r2SCAN run on t-HfO₂ (remark: doubtful: it includes the strain energy of another functional's geometry) finished: relative total energy (Pca21 phase taken as zero) = 38.16 meV per atom